Q: What does DFT (r2SCAN) give for a Be₂SnSiP₄(1 1 0) slab (No. 82) (P-terminated, with BeSi beneath, from the bulk band edges)?
A: The ionization energy is 5.68 eV.

Q: What does r2SCAN+rVV10 give for La₄C₂S (No. 166)?
A: The area-normalized exfoliation energy is 61.9 meV/Å^2, the energy of exfoliation is 116 meV atom⁻¹, the exfoliation energy for a more favorable stacking order is 64.6 meV/Å^2, the monolayer DOS at E_F is 0.48 per eV per atom and the work function W of the 2D sheet is 3.47 eV.

Q: What does r2SCAN+rVV10 give for a C₃H₆KO₇P(1 0 0) slab (No. 19) (terminated by KHO (out of KHO₂), with HO, HO (out of HC₂O), half a plane of O, P, 2 C (out of HC₂O), O, H, O (out of KHO₂) and H₂C beneath)?
A: The surface energy σ is 0.39 J m⁻².

Task: estimate the hybrid DFT (HSE06) result for a (1 0 0) slab of magnesium molybdenum oxide (MgMo₂O₄) (No. 227) (terminated by half a plane of Mo₂O₄, with Mg beneath, from the bulk band edges).
Answer: conduction band minimum below the vacuum level 2.97 eV

Task: estimate the DFT (r2SCAN) result for the (0001) surface of Y2O2(CN2) (P-3m1) (ending in O over Y).
Answer: surface energy σ 1.01 J m⁻²

Q: What does r2SCAN with HSE06 band edges give for an oxygen-site vacancy in barium dysprosium niobate (Ba₂DyNbO₆) (No. 225) (remark: further charges may be stable; The perfect crystal gains by a distortion that a defect or a carrier set off in another calculation, so it is probably unstable at 0 K, and these numbers are for the undistorted form)?
A: The ZPL position for hole capture by a center of charge +1 is 3.47 eV, the structural relaxation energy after a defect of charge +1 captures a hole is 1.05 eV, the mean energy of the phonons coupled to hole capture by a centre of charge +1 is 53 meV, the lower-bound Huang-Rhys factor for capture of a hole by the defect with charge +1 is 19.8, the classical barrier for nonradiative hole capture in charge state +1 is 1.38 eV and the vertical emission energy for radiative hole capture by the +1 state is 2.42 eV.

Q: What does r2SCAN+rVV10 with HSE06 band edges give for interstitial S in WMoS4 (P-6m2) (in the growth that favours it most) (remark: further charges may be stable)?
A: The ΔH_f (E_F = E_VBM + E_g/2) is 3.31 eV.

Q: What does hybrid DFT (HSE06) give for Bi₁₄Te₁₃S₈ (No. 148)?
A: The calculated monolayer band gap is 1.34 eV.

Task: estimate the DFT (r2SCAN) result for indium-site tin adjacent to an indium-site vacancy in indium monophosphide (InP) (remark: Sn_In–v_In(0) can rearrange into a lower defect; Sn_In–v_In can rearrange into a lower defect).
Answer: (0/−1) CTL above the VBM 0.25 eV

Task: estimate the r2SCAN+rVV10 with HSE06 band edges result for selenium-site sulfur in Sr₂Si₂Se₅ (No. 14) (Wyck. 4e, frac. coords 0.09 0.08 0.94, defect's lowest-energy growth limit) (remark: further charges may be stable).
Answer: ΔH_f (E_F = E_VBM + E_g/2) 0.03 eV

Task: estimate the hybrid DFT (HSE06) result for a random alloy of Bi1.889In0.111Se3 (R-3m).
Answer: calculated electronic band gap 0.94 eV

Task: estimate the DD-RSH-CAM result for a fluorine-site vacancy in strontium magnesium zinc fluoride (SrMgZnF₆) (No. 163).
Answer: (+1/0) CTL above the VBM 9.51 eV, (+1/0) CTL below the CBM 3.08 eV, (0/−1) CTL above the VBM 9.80 eV and (0/−1) CTL below the CBM 2.79 eV

Q: What does r2SCAN+rVV10 give for yttrium scandium carbide (Y₃ScC₂) (No. 12)?
A: The area-normalized exfoliation energy is 116.6 meV/Å^2, the energy of exfoliation is 422 meV atom⁻¹, the monolayer DOS at E_F is 0.46 per eV per atom, the work function W of the 2D sheet is 3.77 eV and the M_tot (monolayer) is 1.7 μB per formula unit.

Q: What does r2SCAN with HSE06 band edges give for O vacancy in Ba2SrWO6 (C2/m) (site 8j at 0.04 0.27 0.32, in the growth that favours it most) (remark: further charges may be stable)?
A: The ΔE_f(q = +2) with the Fermi energy at the VBM is -5.84 eV and the ΔE_f(q = +1) with the Fermi energy at the VBM is -2.41 eV.

Task: estimate the hybrid DFT (HSE06) result for N on O's site in Al4B6O15 (R3) (site 9b at 0.15 0.12 0.86) (remark: further charges may be stable).
Answer: (0/−1) CTL above the VBM 3.31 eV and (0/−1) CTL below the CBM 4.45 eV

Q: What does hybrid DFT (HSE06) give for tellurium-site iodine in gallium sesquitelluride (Ga₂Te₃) (No. 9) (Wyckoff position 4a (0.13, 0.42, 0.36)) (remark: further charges may be stable)?
A: The (+1/−1) CTL above the VBM is 1.15 eV and the (+1/−1) CTL below the CBM is 0.20 eV.